Computed values

Within r²SCAN+U, barium manganese ruthenium oxide (BaMnRuO6) (space group P312) is found to have an ab-plane effective electron mass of 1.2 mₑ and an electron effective mass along [001] of 3.5 mₑ.
Within r²SCAN, Cd3PtO2(BO3)2 (space group C2/m) is found to have an electron effective mass along the b axis of 3.3 mₑ and an electron effective mass along [001] of 11 mₑ.
Within r²SCAN, strontium lutetium niobium oxide (Sr2LuNbO6) (space group P21/c) is found to have an electron effective mass along the b axis of 0.98 mₑ, an effective electron mass at 9° to the a direction of 1.1 mₑ and an electron m* at 9° relative to the a–b plane normal of 1.1 mₑ.
Within r²SCAN+rVV10, tin sulfide (SnS) (space group I4/m) is found to have an ab-plane effective electron mass of 0.63 mₑ and an electron effective mass along [001] of 0.62 mₑ. As measured, SnS (Pnma) has an electron mass of 0.45 m_e (density-of-states, approximate). As measured, SnS (orthorhombic, Pnma) has an electron mass of 0.45 m_e (density-of-states).
NbO(AsO4) (space group P4/n) was studied in r²SCAN, where its ab-plane effective electron mass equals 0.57 mₑ and its electron effective mass along [001] equals 6.0 mₑ.
silver indium hafnium telluride (AgInHfTe3) (space group Cmcm) was studied in r²SCAN+rVV10, where its electron effective mass along [001] equals 0.28 mₑ, its effective electron mass in the a direction equals 0.31 mₑ and its electron effective mass along the b axis equals 0.71 mₑ.
Within r²SCAN, Sr2(CN2)F2 (space group P-3m1) is found to have an ab-plane effective electron mass of 0.54 mₑ and an electron effective mass along [001] of 0.88 mₑ.
Within r²SCAN+rVV10, barium aluminum phosphide (Ba3Al2P4) (space group C2/c) is found to have an electron effective mass along [001] of 0.96 mₑ, an electron effective mass along the b axis of 1.0 mₑ and an electron effective mass m* parallel to the reciprocal axis a* of 1.8 mₑ.
AmBrCl (space group Pnma) was studied in r²SCAN+rVV10, where its effective electron mass in the a direction equals 0.58 mₑ, its electron effective mass along [001] equals 0.59 mₑ and its electron effective mass along the b axis equals 0.64 mₑ.
Within r²SCAN+U, Ba3CrSn2O9 (space group C2/m) is found to have an electron effective mass along the b axis of 1.5 mₑ and an electron effective mass along [001] of 28 mₑ.
Within r²SCAN, PbTe5O11 (space group C2/c) is found to have an electron effective mass along the b axis of 2.2 mₑ, an electron effective mass along a direction 5° from [001] of 3.2 mₑ and an effective mass of conduction electrons along a direction inclined 5° to the reciprocal lattice vector a* of 5.0 mₑ.
C12H18Cl4N2 (space group P-1) was studied in r²SCAN+rVV10, where its effective electron mass in the a direction equals 4.9 mₑ and its electron effective mass me* (6° off the b-axis) equals 23 mₑ.
cesium lutetium beryllium selenide (CsLuBeSe3) (space group Cmcm) was studied in r²SCAN+rVV10, where its effective electron mass in the a direction equals 0.24 mₑ, its electron effective mass along [001] equals 1.2 mₑ and its electron effective mass along the b axis equals 1.4 mₑ.
Within r²SCAN, potassium lithium iron hydride (K2LiFeH6) (space group P-3m1) is found to have an ab-plane effective electron mass of 6.2 mₑ and an electron effective mass along [001] of 6.9 mₑ.
Within r²SCAN+rVV10, BiSnBS4 (space group P21) is found to have an electron m* at 3° relative to the a–b plane normal of 0.41 mₑ, an electron effective mass along the b axis of 0.45 mₑ and an effective electron mass at 3° to the a direction of 1.3 mₑ.
Within r²SCAN, yttrium scandium indium oxide (YScIn2O6) (space group R3) is found to have an ab-plane effective electron mass of 0.42 mₑ and an electron effective mass along [001] of 0.39 mₑ.
ordered KI0.8Cl0.2 (space group Immm) was studied in r²SCAN+rVV10, where its electron effective mass along [001] equals 0.36 mₑ, its electron effective mass along the b axis equals 0.36 mₑ and its effective electron mass in the a direction equals 0.38 mₑ.
EuFeP2O7 (space group P-1) was studied in r²SCAN+U, where its effective electron mass at 12° to the a direction equals 7.8 mₑ and its electron m* at 18° relative to the a–b plane normal equals 30 mₑ.
Within r²SCAN+U+rVV10, CuFeBr3Cl (space group P1) is found to have an electron effective mass along an axis tilted 18 degrees from [1−10] of 17 mₑ and an electron effective mass along an axis tilted 18 degrees from [110] of 25 mₑ.
Within r²SCAN, potassium zinc oxide (K2ZnO2) (space group Ibam) is found to have an electron effective mass along [001] of 0.36 mₑ, an effective electron mass in the a direction of 0.39 mₑ and an electron effective mass along the b axis of 0.45 mₑ.
potassium mercury bromide (K2HgBr4) (space group Pbam) was studied in r²SCAN+rVV10, where its electron effective mass along [001] equals 0.44 mₑ, its electron effective mass along the b axis equals 0.46 mₑ and its effective electron mass in the a direction equals 0.69 mₑ.
Within r²SCAN+rVV10, silver bismuth chloride (Ag2BiCl5) (space group C2/c) is found to have an electron effective mass along [001] of 0.42 mₑ, an electron effective mass along the b axis of 1.1 mₑ and an electron effective mass m* parallel to the reciprocal axis a* of 32 mₑ.
barium hafnium fluoride (BaHfF6) (space group Cmme) was studied in r²SCAN, where its electron effective mass along the b axis equals 5.9 mₑ, its effective electron mass in the a direction equals 6.4 mₑ and its electron effective mass along [001] equals 15 mₑ.
CuInHfSe3 (space group Cmcm) was studied in r²SCAN, where its effective electron mass in the a direction equals 0.24 mₑ, its electron effective mass along [001] equals 1.6 mₑ and its electron effective mass along the b axis equals 3.8 mₑ.
Within r²SCAN+rVV10, thallium silver indium chloride (TlAg2InCl6) (space group R3) is found to have an ab-plane effective electron mass of 0.91 mₑ and an electron effective mass along [001] of 2.9 mₑ.
Within r²SCAN+rVV10, C30H16CuN6O2 (space group P-1) is found to have an effective electron mass in the a direction of 0.68 mₑ, an electron m* at 8° relative to the a–b plane normal of 4.2 mₑ and a me* at 15° from the (010) plane normal of 43 mₑ.
Within r²SCAN, lead aluminum oxide (PbAl2O4) (space group Ama2) is found to have an electron effective mass along [001] of 0.68 mₑ, an effective electron mass in the a direction of 0.78 mₑ and an electron effective mass along the b axis of 5.7 mₑ.
Within r²SCAN+rVV10, BeCl2·4H2O (space group P21/c) is found to have an electron effective mass along an axis tilted 2 degrees from [101] of 0.46 mₑ and an effective electron mass m*e (⊥ to that direction) of 0.48 mₑ.
Mn3O4F2 (space group P-1) was studied in r²SCAN+U, where its electron effective mass along an axis tilted 11 degrees from [101] equals 1.2 mₑ, its electron effective mass along an axis tilted 25 degrees from [10−1] equals 1.5 mₑ and its me* at 18° from the (010) plane normal equals 2.5 mₑ.
ordered TiI1.5Br0.5 (space group Pmn21) was studied in r²SCAN+U+rVV10, where its electron effective mass along the b axis equals 2.5 mₑ and its effective electron mass in the a direction equals 3.9 mₑ.
Within r²SCAN+U+rVV10, CsMnI2Cl (space group P4/mmm) is found to have an ab-plane effective electron mass of 0.27 mₑ and an electron effective mass along [001] of 0.39 mₑ.
Within r²SCAN+rVV10, C12H16Cl2N2O (space group P-1) is found to have an electron effective mass along an axis tilted 13 degrees from [1−10] of 4.4 mₑ, an electron effective mass along a direction 9° from [001] of 5.8 mₑ and an electron effective mass along an axis tilted 23 degrees from [110] of 20 mₑ.